At the PET-OMAD-S (machine-learned potential) level, ZnHg4SeTe4 [Imm2] shows a bulk modulus B of 44 GPa.
According to PET-OMat-S (machine-learned potential), Hf2Mn6B [Fm-3m] has a bulk modulus B of 135 GPa.
At the MACE-MPA-0 (machine-learned potential) level, Nb2TiSiC4 [P3m1] shows a bulk modulus B of 154 GPa.
At the DFT-r2SCAN level, SrAg2Sn2 [Pmmn] shows a bulk modulus B of 58 GPa.
According to PET-MAD-S 1.6 (machine-learned potential), Y2AuMg [Fm-3m] (on the lattice of Y2AuZn) has a bulk modulus B of 81 GPa.
At the CHGNet 0.3.0 (machine-learned potential) level, Ba3Mn2O3S4 [P6_3] shows a bulk modulus B of 39 GPa.
At the DFT-r2SCAN level, RuNi2Si4 [R-3m] shows a bulk modulus B of 181 GPa.
At the DFT-HSE06 level, CdSiCl6 [R-3] shows a bulk modulus B of 29 GPa.
According to PET-MAD-S 1.6 (machine-learned potential), PdHgIn4 [Fd-3m] has a bulk modulus B of 59 GPa.
At the DFT-HSE06 level, TaCu2Al5 [I4/mmm] (at 6 GPa) shows a bulk modulus B of 149 GPa.
According to DFT-HSE06, Cd2RhAl3 [R-3m] (at 10 GPa) has a bulk modulus B of 146 GPa.
At the SevenNet-l3i5 (machine-learned potential) level, Y2FePt3Si4 [P-4m2] shows a bulk modulus B of 154 GPa.